Br2IRb [R-3m] | PET-OMAD-S+D3(BJ) (machine-learned potential) | lowest q = 0 optical phonon frequency ν_opt (minus sign if imaginary) 44.08 1/cm
In4Ga3AlAs8 [P-4m2] | r²SCAN (remark: without LO-TO splitting) | highest Γ-point phonon frequency 364 1/cm
BaCaZnCd [F-43m], on the lattice of BaCaZnIn | GGA-PBEsol (remark: doubtful) | bulk resistivity at room temperature 49 μΩ cm
CdGaSe2Te2Tl [C2] | GGA-PBEsol | V/N 31 Å³/atom
SiGe3 [R3m], +3% biaxial strain in the (0001) plane, other dimensions held | MACE-MPA-0 (machine-learned potential) (remark: without LO-TO splitting) | highest Γ-point phonon frequency 318 1/cm
AsGaInP [P-4m2] | SOGGA11-X | calculated bandgap 2.8 eV
SSe4Sn2Te3Ti2 [P1] | HSE | calculated minimum direct band gap 1.099 eV
YScAl2Ge2 [Pm] | HSE | V/N 19 Å³/atom
SSe2Sr3 [P-3m1], uniaxial [1-100] strain of -0.5% | optB86b-vdW | calculated bandgap 2.2 eV
LiInSe2 [R-3m] | HSE | calculated minimum direct band gap 1.929 eV; vs experiment: LiInSe2 (Pna21): band gap = 2.85 eV
HfSSe [P3m1], at 2 GPa | optB88-vdW | V/N 22 Å³/atom
NiPtCu8 [P4/m], -0.8% biaxial strain in the (001) plane | r²SCAN (remark: doubtful) | density of states N(E) averaged over approximately E_F ± 0.2 eV 0.424 states/eV per atom
Ga3RuSr [I4mm] | r²SCAN | c-axis resistivity–mean free path product 25.44 10⁻¹⁶ Ω m²
Sc2SiGeO7 [Cm], -1.5% biaxial strain in the (001) plane | r²SCAN | V/N 12 Å³/atom
Ge3RhY [I4mm] | r²SCAN (remark: without LO-TO splitting) | highest Γ-point phonon frequency 275 1/cm
Ga4AsSb3 [R3m] | r²SCAN | cell length a 4.261 Å | cell length c 41.71 Å | ρ_calc 5.463 g/cm³ | mean nearest-neighbour distance 2.577 Å
ScZr3 [P4/mmm] | r²SCAN+SOC | formation energy 0.0 eV atom⁻¹
CsNa2Bi [Fm-3m], on the lattice of CsNa2Sb | HSE | calculated bandgap 0.7 eV
As3B4Ga2Sb3 [P3m1], (0001) biaxial strain, ε = +1% | GGA-PBEsol | V/N 19 Å³/atom
VSeBr [P21/m], at 4 GPa | HSE06+D3 | net spin moment 0.7 μ_B/atom
Au2BaO4 [I41/a] | PET-OMat-S (machine-learned potential) | isotropic average of the lattice thermal conductivity tensor at 300 K 8.683 W/(m K) | κ_ph(300 K) perpendicular to the c axis 8.188 W/(m K) | c-axis lattice thermal conductivity at 300 K 9.672 W/(m K) | average lattice thermal conductivity of the isotopically pure crystal at 300 K 8.709 W/(m K)
ordered Mg0.125Zn0.875O [P3m1], ε_biax = +3% in the (0001) plane, all other strains zero | vdW-DF-C09 | calculated minimum direct band gap 1.105 eV
ZrFe5 [F-43m], at 5 GPa | GGA-PBEsol | net spin moment 1.6 μ_B/atom
Sc4AgAl3 [I4/mmm] | r²SCAN+D3(BJ)-ATM | density of states N(E) averaged over approximately E_F ± 0.2 eV 0.600 states/eV per atom
AgBaCaIrN [Imma], (001) biaxial strain, ε = +1% | PET-OMat-S (machine-learned potential) | V/N 23 Å³/atom
Al2PtTi [P4/mmm], lattice fixed to that of TiNiAl2 | r²SCAN | density of states N(E) averaged over approximately E_F ± 0.2 eV 0.304 states/eV per atom | average Fermi velocity 4.550 10⁵ m/s | Drude ħω_p (rms average over x, y and z) 3.913 eV | basal-plane Drude plasma energy ħω_p 3.663 eV | bare c-axis plasma frequency ω_p,c 4.372 eV | ρ_0λ averaged over transport directions 18.16 10⁻¹⁶ Ω m²
ordered MgS0.8Se0.2 [C2/m] | r²SCAN+rVV10 (remark: doubtful: it includes the strain energy of another functional's geometry) | formation energy -1.7 eV atom⁻¹
BaLiP2Sc [I-4m2] | HSE | calculated bandgap 1.4 eV
ordered Mg0.75Cd0.25Te [P-4m2] | DFT-LDA | V/N 33 Å³/atom
AlGa2NP2 [I-4m2], (001) biaxial strain, ε = -3.6% | rSCAN | strain-induced change in total energy 26.02 meV per atom | mean in-plane normal stress in the tension-positive convention -6.949 GPa
Br3CsRb2 [P-3m1] | HSE | V/N 45 Å³/atom
HfZr3Br8 [R3m] | DD-PBE0 | calculated bandgap 1.1 eV